Computed values

Mo2ReSnS8 (molybdenum rhenium tin sulfide) (space group #25) (Pmm2 configuration, 57% heteroatomic pairs) was studied in rVV10, where its calculated E_gap equals 0.00 eV.
Within PBEsol, intermetallic TiFeNi2 (space group #139) (with the lattice vectors of TiFePt2) (remark: doubtful) is found to have a calculated E_gap of 0.00 eV.
Within HSE06, intermetallic MnPd4Ni (space group #2) is found to have a density of states within about 0.4 eV of the Fermi energy of 0.370 states/eV per atom, a spin polarization P close to the Fermi level of -15.84 % and a maximum site-projected spin moment of 4.404 Bohr magnetons.
Cd3Be5Se4Te4 (space group #160) was studied in PET-OMat-S (machine-learned potential) (remark: without LO-TO splitting), where its ω_max(Γ) equals 534 cm^-1.
Within rVV10, C3H6CrN2O6 (space group #11) (P = 2 GPa) is found to have a volume per atom of 9.4 Å³ per atom.
Within PBEsol, intermetallic Mo2NiCo (space group #123) (with the lattice vectors of Mo2RhCo) is found to have a net magnetization of 0.13 μ_B/atom.
Within LDA, intermetallic NiAgPd3Al (space group #187) (remark: doubtful) is found to have a density of states within about 0.2 eV of the Fermi energy of 0.477 states/eV per atom.
intermetallic CoPd2 (space group #71) (spin spiral with a rotation angle of 90°) was studied in PBEsol, where its mean NN distance equals 2.620 Å.
NbSnS3Se (space group #6) was studied in rev-vdW-DF2, where its density of states within about 0.2 eV of the Fermi energy equals 0.408 states/eV per atom.
Within r²SCAN+rVV10, SrGe2P2 (space group #166) (uniaxial strain ε = +0.75% along [0001]) is found to have a density of states within about 0.2 eV of the Fermi energy of 0.048 states/eV per atom, an E(ε) − E(0) of 0.237 meV per atom and a σ (uniaxial, tension positive) of 0.565 GPa.
Within r2SCAN, Mg2HfZrSb4 (magnesium hafnium zirconium antimonide) (space group #10) is found to have a density of states within about 0.2 eV of the Fermi energy of 0.232 states/eV per atom.
Within r2SCAN, intermetallic Ti4Mo3 (space group #139) is found to have a volume per atom of 16.3 Å³ per atom.
Fe2WCSn (space group #123) ((001) biaxial strain, ε = +1%) was studied in PBEsol, where its cell parameter a equals 3.967 Å, its c equals 4.087 Å, its theoretical density equals 11.00 g/cm3, its mean NN distance equals 2.160 Å, its distance from carbon to the closest atom in its first coordination shell equals 1.984 Å and its longest C–neighbour distance in the first coordination sphere equals 2.043 Å.
Within vdW-DF2, RhFeNi2O6 (rhodium iron nickel oxide) (space group #146) (R3 configuration, 50% heteroatomic pairs) (remark: doubtful: it includes the strain energy of another functional's geometry) is found to have a ΔE relative to the R3 ordered structure (100% unlike pairs) of 4.191 meV per atom.
Within PBEsol, intermetallic NbMoAl6 (space group #123) (uniaxial strain ε = -1.5% along [001]) is found to have a density of states within about 0.2 eV of the Fermi energy of 0.509 states/eV per atom, an E(ε) − E(0) of 2.678 meV per atom and a σ (uniaxial, tension positive) of -3.656 GPa.
Within rVV10, C22H18Cl2N2Pd (space group #2) (P = 4 GPa) is found to have a calculated minimum vertical band gap of 2.328 eV.